HfOS (001) (P213), t_film = 8.4 Å
functional: HSE06@PBE
ionization potential: 5.8 eV

Li3Sb (110) (Fm-3m), t_film = 11.5 Å
functional: DFT (PBE)
electron affinity: 3.1 eV
observed: Li3Sb (hexagonal, P63/mmc): electron affinity = 2.9 eV (n-type)

LiBC5 (Amm2), (010) surface, 7.6 Å film
functional: DFT (PBEsol)
electron affinity: 4.7 eV

BaFe2PbO6 (P4/mmm)
functional: DFT (PBEsol)
density of states within about 0.4 eV of the Fermi level: 0.301 states/eV per atom
spin polarisation near the Fermi level: -6.92 %
largest spin moment on one atom: 2.905 μB

B3 ZnO (110), t_film = 4.9 Å
functional: PBE0@PBE
ionization potential: 7.8 eV
observed: ZnO (P63mc): ionisation energy = 7.3 eV (n-type, depends on adsorbed gases)

Ge2BiSbTe2Se3 (Cm)
functional: DFT (PBE)
volume: 30 Å³ per atom

Nb (111), t_film = 6.6 Å
functional: DFT (LDA)
mean distance to the nearest neighbour: 2.638 Å
distance between the film's outermost nuclei: 4.958 Å
shortest distance between two atoms: 2.479 Å

MgAgAs-type HfNiSn (110), t_film = 6.5 Å
functional: DFT (r2SCAN)
mean distance to the nearest neighbour: 2.567 Å
distance between the film's outermost nuclei: 4.625 Å
shortest distance between two atoms: 2.506 Å

Ge2P2Te (P-3m1), 2D sheet, 2-layer stack
functional: PBE+D3(BJ)
density of states within about 0.2 eV of the Fermi level: 0.395 states/eV per atom

In2PSb (R3m), cadmium incorporated on the indium sublattice (next to 1 P and 3 Sb), substituted fraction x = 1/14
functional: PW91
density of states within about 0.4 eV of the Fermi level: 0.133 states/eV per atom

LiNbO3, slab cut parallel to the (10-11) plane, approximately 9 Å thick, with S on the outermost O sites
functional: DFT (r2SCAN)
electron affinity: 4.4 eV

4H-Ag
functional: DFT (LDA)
density of states within about 0.4 eV of the Fermi level: 0.278 states/eV per atom

pyrite-type ZnSe2 (110), t_film = 6.6 Å
functional: DFT (PBEsol)
electron affinity: 4.3 eV

CoNiB2 (100) (Pmn21), t_film = 4.5 Å
functional: DFT (PBEsol)
density of states within about 0.2 eV of the Fermi level: 0.633 states/eV per atom

Si2CGe (P63mc), Ga substituting for Si (3-fold site), 25% Ga
functional: DFT (LDA)
density of states within about 0.4 eV of the Fermi level: 0.143 states/eV per atom

KO3Br (11-20) (R3m), t_film = 15.1 Å
functional: hybrid DFT (HSE06)
ionization potential: 7.4 eV

Ta2Si (Fm-3m), phosphorus incorporated on the silicon sublattice, substituted fraction x = 1/8
functional: DFT (PBE)
lattice constant a: 6.034 Å
mean distance from the doped site to its 8 nearest neighbours: 2.578 Å
change in volume per atom: -0.631 %

Li2TaNbO6 (R3)
functional: MACE-MPA-0 (machine-learned potential)
elastic Debye temperature: 510.0 K

InB2Sb3 (100) (Imm2), t_film = 7.9 Å
functional: DFT (PBE)
mean distance to the nearest neighbour: 2.373 Å
distance between the film's outermost nuclei: 6.753 Å
shortest distance between two atoms: 2.257 Å

Al4Te2SeS (Pm), arsenic incorporated on the sulfur sublattice, substituted fraction x = 1/4
functional: DFT (PBE)
lattice constant a: 6.229 Å
lattice constant b: 3.995 Å
lattice constant c: 9.479 Å
mean distance from the doped site to its 3 nearest neighbours: 2.460 Å
change in volume per atom: 1.190 %

PbI2 (001) (P42/mnm), t_film = 7.1 Å
functional: DFT (PBEsol)
electron affinity: 4.1 eV

SnSSe (P2/m), 2D sheet, 1-layer-thick film
functional: PBE+D3(BJ)
mean distance to the nearest neighbour: 2.635 Å
height between the outermost atoms: 3.263 Å
lattice constant a: 3.748 Å
lattice constant b: 6.474 Å

SnGeO4 (100) (Pmn21), t_film = 4.6 Å
functional: DFT (PBE)
remark: doubtful: the gap is so narrow that the bands may be crossed or inverted
computed smallest direct gap: 0.140 eV

GaS, neutral gallium antisite on the sulfur site in a sheet, 36-atom simulation cell
functional: DFT (PBE)
largest spin moment on one atom: 0.127 μB